DFT results

DFT-HSE06 run on silicon (Si), complex of As at a substitutional site and a F interstitial (As(Si)–F(i)), spin-polarized, total moment 0 μB at charge state +2 and 1 μB at charge state +1 (remark: one charge is never the lowest (negative U); the pair isn't bound at some charges) finished: generalized coordinate change ΔQ, charge states +2/+1 = 1.80 amu^½ Å, max. atomic displacement, +2/+1 = 0.23 Å
HISS run on corundum (alumina), Te substitutional on O (Te(O)), spin-polarized, total moment 0 μB at charge state +4 and 1 μB at charge state +3 (remark: it has rearranged away from the named sites; one charge is never the lowest (negative U); an unsure charge correction) finished: generalized coordinate change ΔQ, charge states +4/+3 = 3.01 amu^½ Å, max. atomic displacement, +4/+3 = 0.23 Å
HISS run on quartz (silica) (space group P3_221), complex of a F substitutional on O and a Sn substitutional on Si (F(O)–Sn(Si)), total magnetization (μB): 1 for q = 0, 0 for q = -1, metastable minimum for q = 0 (remark: it has rearranged away from the named sites) finished: generalized coordinate change ΔQ, charge states 0/-1 = 6.37 amu^½ Å, max. atomic displacement, 0/-1 = 0.70 Å
DFT-HSE06 run on wurtzite GaN (space group P63mc), Be on Ga's site next to Sc on Ga's site, net spin 1 μB at charge 0 and 0 μB at charge -1 finished: generalized coordinate change ΔQ, charge states 0/-1 = 2.84 amu^½ Å, max. atomic displacement, 0/-1 = 0.43 Å
DFT-r2SCAN run on m-hafnium oxide, complex of a Sr substitutional on Hf and a missing O atom (Sr(Hf)–V(O)), 3-fold Hf-coordinated O site, mean distance 2.08 Å, total magnetic moment 0 μB for q = +2 and 1 μB for q = +1, metastable configuration for q = +2 (remark: may be a broken-symmetry spin state; one charge is never the lowest (negative U); one charge would lose its carrier to a band) finished: generalized coordinate change ΔQ, charge states +2/+1 = 3.20 amu^½ Å, max. atomic displacement, +2/+1 = 0.27 Å